DFT results

With LDA, we obtain for Ba2BiNbO6 in P4/mmm, no. 123 (at 12 gigapascals) (remark: doubtful) a density of states within about 0.2 eV of the Fermi energy of 0.171 states/eV per atom.

With PBE+D3(BJ), we obtain for Cd2SeSO8 in Amm2, no. 38 (+1.6% (001) biaxial strain) a CBM effective mass of 0.41 mₑ.

Calculations on Ba2ZrTiO6 in P4/mmm, no. 123 with LDA yield a calculated minimum direct band gap of 2.322 eV.

Calculations on PbGe5 in P21, no. 4 with LAK (remark: doubtful: it includes the strain energy of another functional's geometry) yield an enthalpy of formation of 0.34 eV/atom.

With PBE+D3(BJ), we obtain for hexagonal gallium(II) sulfide (-2.25% (0001) biaxial strain) a strain energy of 10.25 meV atom⁻¹ and an average in-plane normal stress (+ tensile, − compressive) of -3.353 GPa.

With PW91, we obtain for HfNb7C2N6 in Pmm2 (-3.6% biaxial strain in the (100) plane) a density of states within about 0.4 eV of the Fermi energy of 0.416 states/eV per atom.

With PBE+D3(BJ), we obtain for Zr2SSe2Te in P3m1, no. 156 (-2% strain applied along the [1-100] axis) a cell parameter a of 3.633 Å, a unit-cell edge length c of 25.49 Å, a ρ of 5.624 g/cm3, an average nearest-neighbor distance of 2.679 Å, a min. Te–1NN distance of 2.902 Å and a maximum first-shell Te–neighbour separation r_max of 2.964 Å.

Calculations on 3R-YCuO2 (+0.5% strain applied along the [0001] axis) with SevenNet-0 (machine-learned potential) (remark: without LO-TO splitting) yield a highest Γ-point phonon frequency of 683 cm-1.